Computed values

When the reaction Ru(tmm)(CO)3 → C7H5O3Ru* + H* (by C-H scission; Ru(tmm)(CO)3 = tricarbonyl(trimethylenemethane)ruthenium) at a full inhibitor layer of benzenethiol (bound by PhSH → C6H5* + S* + ½ H2; 1.9 per nm²) on clean (0001) facet of Ru (surface cell area 1.57 nm², p = 10 Pa) is calculated with transition-state theory on rev-vdW-DF2//r2SCAN+rVV10 (remark: not checked against measurements; the inhibitors move aside, over an unknown barrier; with estimated vibrations), the log10 of the forward rate constant from the adsorbed state (s⁻¹) at 250 °C is -2.9.
We ran r2SCAN on r2SCAN+rVV10 geometries on a surface O atom (bonded to 3 Al, and to Mo of the adsorbate; 0.2 Å below the adsorbate-free surface's top heavy atom) beside the adsorbed product of the step MoF6 → MoF5* + F* on pristine (0001) facet of α-phase Al₂O₃ (at a coverage of 0.73/nm²) (remark: the product may have lower forms; less sure, as electrons probably drifted into a level that the hole pulls down) and found that its net Bader charge of the core-ionized oxygen atom, core-hole charge included is -0.90 e.
We ran DD-PBE0 on interstitial H in a non-crystalline In-Ga-Zn mixed oxide (In:Ga:Zn = 2:1:3 by moles of metal) (averaged across sites) (remark: a learned potential made the glass; not checked against measurements; some of its traps are shallow in r2SCAN, and may ionise in a larger cell) and found that its transition level ε(1+/1−) measured down from the CBM is -0.42 eV and its (+1/-1) charge transition level below the conduction band minimum, after any downhill hop in each charge state is -0.42 eV.
We ran r2SCAN ΔSCF on r2SCAN+rVV10 geometries on a Zr atom (in Cl2HOZr; bonded to O and 2 Cl, and to 2 O of the surface) of the adsorbed product of the step O-ZrCl3* + H2O → O-ZrCl2(OH)* + HCl (earlier: ZrCl4 binds at O-H and loses Cl as HCl) on (101) face of alpha-cristobalite SiO₂ carrying 4.9 hydroxyls per square nanometre as single silanols (at a coverage of 0.61/nm²) (remark: not checked against measurements; the product may have lower forms; less sure for a transition metal in a compound) and found that its zirconium 3d5/2 core-electron binding energy shift (ΔCEBE) from Zr bonded to 4 Cl in gaseous ZrCl₄ is -1.41 eV, its initial-state component of the Zr 3d5/2 binding energy shift with respect to Zr coordinated by 4 Cl atoms in gaseous ZrCl₄ is -1.07 eV and its screening contribution to the Zr 3d5/2 binding energy shift with respect to Zr bound to 4 Cl atoms in gaseous ZrCl₄ is -0.34 eV.